{"compound": "ZrThBa₂O₆", "space_group": "P2₁/c", "method": "r²SCAN", "high-frequency dielectric constant ε∞": 4.23, "lowest zone-centre optical mode frequency [1/cm]": 31, "top of the phonon spectrum at Γ with the LO–TO correction applied [1/cm]": 743}
{"compound": "Al₅Ga₃Zn₄O₁₆", "space_group": "R32", "method": "HSE", "high-frequency dielectric constant ε∞": 3.34, "lowest zone-centre optical mode frequency [1/cm]": 133, "top of the phonon spectrum at Γ with the LO–TO correction applied [1/cm]": 787}
{"compound": "monoclinic WO₃", "space_group": "P2₁/c", "method": "r²SCAN", "high-frequency dielectric constant ε∞": 5.32, "lowest zone-centre optical mode frequency [1/cm]": 36, "top of the phonon spectrum at Γ with the LO–TO correction applied [1/cm]": 1075, "experiment": "electronic permittivity 5 (300 K)"}
{"compound": "La₂O₆Se", "space_group": "C2/c", "method": "HSE", "high-frequency dielectric constant ε∞": 3.60, "lowest zone-centre optical mode frequency [1/cm]": 81, "top of the phonon spectrum at Γ with the LO–TO correction applied [1/cm]": 952}
{"compound": "WTl₄O₅", "space_group": "I4", "method": "r2SCAN+U", "high-frequency dielectric constant ε∞": 6.95, "lowest zone-centre optical mode frequency [1/cm]": 40, "top of the phonon spectrum at Γ with the LO–TO correction applied [1/cm]": 763}
{"compound": "AlGaYGdO₆", "space_group": "P1̄", "method": "HSE", "high-frequency dielectric constant ε∞": 3.92, "lowest zone-centre optical mode frequency [1/cm]": 107, "top of the phonon spectrum at Γ with the LO–TO correction applied [1/cm]": 715}
{"compound": "ZrHf₄Pb₅O₁₅", "space_group": "R3m", "method": "r²SCAN", "high-frequency dielectric constant ε∞": 5.33, "lowest zone-centre optical mode frequency [1/cm]": 30, "top of the phonon spectrum at Γ with the LO–TO correction applied [1/cm]": 804}
{"compound": "TaLuCa₂O₆", "space_group": "Pc", "method": "r²SCAN", "high-frequency dielectric constant ε∞": 3.97, "lowest zone-centre optical mode frequency [1/cm]": 67, "top of the phonon spectrum at Γ with the LO–TO correction applied [1/cm]": 754}